Computed values

tetragonal Pb2FeTaO6 [#123], under biaxial strain of -3.6% in the (110) plane | SevenNet-0 (machine-learned potential) (remark: not the ground state) | volume 12.7 Å^3/atom
tetragonal SrCuSCl [#129] | DFT (PBEsol) | volume 20.1 Å^3/atom
trigonal Cd2Hg4S3Se3 [#156], under biaxial strain of +2.4% in the (0001) plane | PET-OMat-S (machine-learned potential) | volume 29.4 Å^3/atom
Y2Ni3 [Cmce] | r2SCAN+rVV10 | volume 17.1 Å^3/atom